DFT results

According to DFT-r2SCAN, Ge1 Pb1 Sn2 (space group P$\bar{6}$m2) (+1.6% biaxial strain in (10$\bar{1}$0), no Poisson relaxation) has a calculated band gap of 0.00 eV.
According to PET-MAD-S 1.6 (machine-learned potential), Sc$_4$AgCu$_2$Zn intermetallic (space group R$\bar{3}$m) has an elastic constant C44 of 37.75 GPa, a Poisson's ratio (Hill average) of 0.280, a longitudinal speed of sound in a polycrystal of 4.948 km/s, a transverse speed of sound in a polycrystal of 2.737 km/s and an elastic Debye temperature of 345.2 K.
At the mTASK level, Al1 Ge3 H12 N1 (space group R3m) shows a hole mass (harmonic mean over directions) of 2.393 m_e.
At the DFT-PBEsol level, Sr$_2$NH (strontium nitride hydride) (space group Fd$\bar{3}$m) shows a hole mass (harmonic mean over directions) of 4.130 m_e.
According to DFT-PBEsol, Ga2 Mg1 S2 Se2 (space group C2) (at the lattice parameters of MgAl$_2$Se$_2$S$_2$) has an elastic Debye temperature of 258.4 K.
According to DFT-r2SCAN, the cadmium iodide CdI$_3$ (space group C2) ((100) biaxial strain, ε = +2.4%) has a hole mass (harmonic mean over directions) of 1.663 m_e, a median energy of the optical transitions of 5.339 eV, an energy relative to the unstrained cell of 1.416 meV/atom and a mean in-plane stress, positive in tension of 0.266 GPa.
At the DFT-PBEsol level, the strontium lead titanium oxide Sr$_3$PbTi$_2$O$_9$ (space group P$\bar{3}$m1) shows a formation energy of -2.74 eV per atom.
According to SG4, the lanthanum yttrium selenide La$_5$YSe$_4$ (space group I4/m) has a density of states within about 0.2 eV of the Fermi level of 0.969 states/eV per atom.